Computed values

formula, symmetry, system, theory, result
Fe3Co2NiGe3, Amm2, -, HSE06, net magnetization 1.21 Bohr magnetons per atom
wurtzite indium(III) phosphide, P6_3mc, "tellurium-for-indium substitution, 1 of 24 replaced", r2SCAN, lattice parameter along the a axis 4.186 angstrom; cell length c 6.863 angstrom; mean dopant–neighbour distance over the 4 closest atoms 2.773 angstrom; change in average atomic volume 1.139 %